Computed values

According to G0W0@r2SCAN, tetragonal strontium hydride chloride (SrHCl) (P4/nmm) has a computed Eg,dir − Eg (G0W0, no excitonic effects) of 0.00 eV.
According to G0W0@r2SCAN, monoclinic K2SnGeF6 (Pm) has a computed Eg,dir − Eg (G0W0, no excitonic effects) of 0.08 eV.